| Formula | Space group | Case | Method | Remark | Result |
|---|---|---|---|---|---|
| 4H-SiC | P63mc | C on Si's site next to S on C's site, 4H polytype, charge +1, spin 1/2, on the hexagonal site of C and the quasi-cubic site of Si, about Cs symmetry, nucleus: Si with 4 C at 1.87 to 1.90 Å, 2.63 Å from the atom with the most spin | hybrid DFT (HSE06) | - | ∫(ρ↑ − ρ↓) dV over the atom's Voronoi cell 0.029 electrons; s-orbital spin population in the atom's PAW sphere 0.004 electrons; l = 1 component of the spin population in the atom's PAW sphere 0.004 electrons; d-projected spin magnetization within the atom's PAW sphere 0.007 electrons |
| ordered Hf0.5Zr0.5O2 | Pc, no. 7 | Si dopant on a Hf site next to a Si dopant on a Hf site, polar orthorhombic phase, Hf and Zr in alternate (001) planes, charge +1, spin 1/2, about C1 symmetry, nucleus: Si with 4 O at 1.64 to 1.67 Å, part of the defect, 2.88 Å from the atom with the most spin | DD-PBE0 on HSE06 geometries | a lower, rearranged state exists | ∫(ρ↑ − ρ↓) dV over the atom's Voronoi cell -0.003 electrons |
| zincblende Si0.5Ge0.5 | - | Nb dopant on a Si site, an ordered alloy, charge 0, spin 1/2, about D2d symmetry, nucleus: Si with 4 Ge at 2.39 to 2.40 Å, 7.85 Å from the atom with the most spin, mean of 8 alike | DD-PBE0 on HSE06 geometries | - | ∫(ρ↑ − ρ↓) dV over the atom's Voronoi cell 0.001 electrons |
| monoclinic HfO2 | P21/c | Mg on Hf's site next to Si on Hf's site, charge -1, spin 1/2, about C1 symmetry, nucleus: Hf with 7 O at 2.03 to 2.33 Å, 3.51 Å from the atom with the most spin | hybrid DFT (HSE06) | this charge is never the stable one | ∫(ρ↑ − ρ↓) dV over the atom's Voronoi cell -0.001 electrons; d-projected spin magnetization within the atom's PAW sphere -0.001 electrons |
| c-silicon | - | Cr interstitial next to substitutional Ga, charge +1, spin 2, about Cs symmetry, nucleus: Si with 4 Si at 2.33 to 2.36 Å, 4.88 Å from the atom with the most spin | DD-PBE0 on HSE06 geometries | - | ∫(ρ↑ − ρ↓) dV over the atom's Voronoi cell 0.023 electrons |
| sapphire (aluminum oxide) | - | Zr dopant on an Al site next to a Hf dopant on an Al site, charge -1, spin 1/2, about C1 symmetry, nucleus: Hf with 6 O at 2.06 to 2.21 Å, part of the defect, 2.56 Å from the atom with the most spin | PBEsol on HSE06 geometries | - | ∫(ρ↑ − ρ↓) dV over the atom's Voronoi cell 0.269 electrons |
| β-gallium(III) oxide | - | Sr dopant on a Ga site, charge +2, spin 3/2, on the Ga site with 6 O at a mean 2.00 Å, about Cs symmetry, nucleus: Ga with 4 O at 1.83 to 1.92 Å, 4.67 Å from the atom with the most spin, mean of 2 alike | r2SCAN on HSE06 geometries | a lower, rearranged state exists; a state with opposed spins is lower; the ground state is unsure | ∫(ρ↑ − ρ↓) dV over the atom's Voronoi cell -0.004 electrons |
| m-zirconium dioxide | - | Fe dopant on a Zr site, charge -2, spin 2, about C1 symmetry, nucleus: Zr with 7 O at 1.96 to 2.34 Å, 3.87 Å from the atom with the most spin | r2SCAN on HSE06 geometries | - | ∫(ρ↑ − ρ↓) dV over the atom's Voronoi cell 0.004 electrons |
| hexagonal La2O3 | P-3m1 | Al on La's site next to F on O's site, charge 0, spin 1/2, on the O site with 6 La at a mean 2.73 Å, about C1 symmetry, nucleus: La with 7 O at 2.33 to 2.74 Å, 3.86 Å from the atom with the most spin | r2SCAN on HSE06 geometries | the cell is far too small for this state | ∫(ρ↑ − ρ↓) dV over the atom's Voronoi cell 0.007 electrons |
| zinc-blende GaAs | F-43m | Si on As's site next to a vacancy of As, charge +1, spin 1/2, about Cs symmetry, nucleus: Ga with 4 As at 2.45 to 2.47 Å, 4.02 Å from the atom with the most spin, mean of 2 alike | r2SCAN on HSE06 geometries | this charge is never the stable one | ∫(ρ↑ − ρ↓) dV over the atom's Voronoi cell 0.016 electrons |
| cubic yttria | - | Al dopant on an Y site, charge +1, spin 1/2, on the Y site with 6 O at a mean 2.28 Å, about C1 symmetry, nucleus: Y with 6 O at 2.21 to 2.35 Å, 2.32 Å from the atom with the most spin | r2SCAN on HSE06 geometries | - | ∫(ρ↑ − ρ↓) dV over the atom's Voronoi cell -0.007 electrons |
| beta-silicon nitride | - | Rh interstitial, charge -2, spin 1/2, about C3h symmetry, nucleus: Si with 4 N at 1.72 to 1.74 Å, 6.05 Å from the atom with the most spin, mean of 6 alike | DD-PBE0 on HSE06 geometries | this charge is never the stable one | ∫(ρ↑ − ρ↓) dV over the atom's Voronoi cell 0.001 electrons |
| rutile titania | P4_2/mnm, no. 136 | Mn dopant on a Ti site, charge -2, spin 5/2, about D2h symmetry, nucleus: Mn with 6 O at 2.07 to 2.11 Å, part of the defect and with the most spin | r2SCAN on HSE06 geometries | - | ∫(ρ↑ − ρ↓) dV over the atom's Voronoi cell 4.364 electrons |
| zincblende gallium(III) phosphide | - | Zn dopant on a Ga site next to an O dopant on a P site, charge -1, spin 1/2, about Cs symmetry, nucleus: Ga with 3 P at 2.38 to 2.39 Å, with the most spin | r2SCAN on HSE06 geometries | this charge is never the stable one | ∫(ρ↑ − ρ↓) dV over the atom's Voronoi cell 0.373 electrons |
| α-quartz silicon dioxide | - | Li interstitial next to a Mg dopant on a Si site, charge 0, spin 1/2, about C1 symmetry, nucleus: Si with 4 O at 1.60 to 1.63 Å, 3.32 Å from the atom with the most spin | PBEsol on HSE06 geometries | - | ∫(ρ↑ − ρ↓) dV over the atom's Voronoi cell 0.000 electrons |